DFT results

DFT-r2SCAN gives Na interstitial at the perfect screw (0°) dislocation in cubic silicon [Fd-3m, No. 227] (Burgers vector 1/2⟨110⟩, line along ⟨110⟩, core structure: glide set, reconstructed with a double period, one defect per 15.4 Å of line) a distance from Na to its nearest atom (at the core, charge +1) of 2.74 Å, a Löwdin charge of Na (at the core, charge +1) of 0.75 e, a distance of its best site from the core's centre (charge +1) of 1.5 Å and an excess Voronoi volume of its best site in the clean core (charge +1) of 4.1 %.